Simulation summary

formula, symmetry, case, functional, remark, result, lab value
Mo3CrN4, No. 10, +2% equibiaxial strain in (001), LAK, doubtful, DOS within ~0.2 eV of EF 0.507 states/eV per atom, -
WTaIrPt, No. 25, -, r²SCAN, -, average volume per atom 15.6 Å³ per atom, -
CdCl2, -, "isolated sheet, uniaxial strain of +3% in the sheet plane, transverse to the shortest primitive vector", HSE, -, calculated electronic band gap 5.21 eV, -
InGa3Se4, No. 156, -, PET-MAD-S 1.6+D3(BJ) (machine-learned potential), without LO-TO splitting, ω_max(Γ) 298 cm-1, -
W4SSe7, No. 156, -, rev-vdW-DF2, -, lattice parameter along the a axis 3.285 angstrom; c-axis length 26.02 angstrom; theoretical density 9.016 g/cm^3; average nearest-neighbor distance ⟨dNN⟩ 2.525 angstrom; shortest Se nearest-neighbour distance 2.542 angstrom; longest Se–X distance (X = first-shell neighbor) 2.550 angstrom, -
HfMoTiN3, No. 44, -, GGA-PBE, -, lattice parameter along the a axis 3.081 angstrom; b lattice parameter 4.370 angstrom; c-axis length 9.407 angstrom; theoretical density 9.553 g/cm^3; average nearest-neighbor distance ⟨dNN⟩ 2.155 angstrom; shortest Mo nearest-neighbour distance 2.169 angstrom, -
GaAl2Sb3, P3m1, -2.4% uniaxial strain along [0001], HSE06@PBE, -, calculated smallest direct gap 0.726 eV, -
cubic double perovskite Sr2MgWO6, -, -, GGA-PBE, -, calculated smallest direct gap 3.018 eV, "Sr2MgWO6 (I4/m): optical gap = 3.6 eV (onset of absorption, approximate)"